Q: What does r²SCAN give for Ti5AgAl4 (P4/mmm)?
A: The room-temperature resistivity is 24 micro-ohm cm.

Task: estimate the HISS result for W2V2CN3 (Pm) (on the lattice of Nb2V2CN3).
Answer: DOS near EF (about ±0.2 eV) 0.271 states/eV per atom

Task: estimate the LDA result for BaSr2Ga4O9 (R32) (remark: doubtful: it includes the strain energy of another functional's geometry).
Answer: ΔHf -2.5 eV atom⁻¹

Task: estimate the PBEsol result for Gd2CN2O2 (P-3m1).
Answer: magnetization M 2.0 μ_B/atom

Task: estimate the MACE-MPA-0 (machine-learned potential) result for CdMg3ZnS2Te3 (Cm) (-0.8% biaxial strain in the (001) plane).
Answer: energy relative to the unstrained structure 0.684 meV atom⁻¹ and average of the two in-plane principal stresses (tension taken as positive) -0.469 GPa

Task: estimate the N12 result for TiMo2Ru (F-43m) (at 9 GPa) (remark: without LO-TO splitting).
Answer: maximum zone-center phonon frequency (no LO-TO splitting) 247 cm-1

Task: estimate the PBEsol result for B2NP (P3m1) (remark: without LO-TO splitting).
Answer: maximum zone-center phonon frequency (no LO-TO splitting) 960 cm-1

Q: What does MACE-MPA-0+D3(BJ) (machine-learned potential) give for CaZn2WO6 (R3)?
A: The C44 is 52.66 GPa, the VRH Poisson's ratio is 0.313, the isotropic aggregate VP is 5.881 km s⁻¹, the polycrystalline transverse sound velocity is 3.069 km s⁻¹ and the elastic-constant Debye temperature TD is 444.1 K.

Task: estimate the SevenNet-0 (machine-learned potential) result for Ti3Ta2NbW3Al3 (Imm2).
Answer: ΔHf -0.3 eV atom⁻¹

Task: estimate the RPA@r2SCAN result for Ca2CdTeO6 (R3).
Answer: ΔHf -2.2 eV atom⁻¹

Task: estimate the HSE06@PBE result for GaAlN2 (P3m1) (at 3 GPa).
Answer: calculated minimum direct band gap 4.349 eV

Q: What does optB88-vdW give for Ba2SrCa (Cmm2)?
A: The calculated bandgap is 0.0 eV.